{"compound": "trigonal CsW2O2N3", "space_group": "P321", "method": "HSEsol", "calculated direct gap E_g^dir [eV]": 3.34, "mass per unit volume [g/cm^3]": 6.05}
{"compound": "monoclinic Ba2Ca3O5", "space_group": "C2/m", "method": "r²SCAN", "net spin moment [μB per atom]": 0.0}
{"compound": "Zn3CoTaN4", "space_group": "Pnma", "method": "r²SCAN", "calculated direct gap E_g^dir [eV]": 1.70}
{"compound": "monoclinic GaSe", "space_group": "P2_1/c", "method": "vdW-DF-cx", "net spin moment [μB per atom]": 0.0}
{"compound": "tetragonal CuPN2", "space_group": "I-42d", "method": "r²SCAN", "calculated E_g [eV]": 2.1}
{"compound": "monoclinic Ti2MoAs5", "space_group": "C2/m", "method": "r2SCAN+rVV10", "mass per unit volume [g/cm^3]": 6.94, "formation energy with respect to competing phases [meV per atom]": 31, "atomization energy per atom [eV/atom]": 4.53, "density of states at the Fermi energy [per eV per atom]": 0.22}
{"compound": "orthorhombic FeAlSi2", "space_group": "Cmcm", "method": "r²SCAN", "net spin moment [μB per atom]": 0.0}
{"compound": "monoclinic MgGa2GeO6", "space_group": "C2/c", "method": "r²SCAN", "mass per unit volume [g/cm^3]": 5.30, "formation energy with respect to competing phases [meV per atom]": 24, "atomization energy per atom [eV/atom]": 5.03}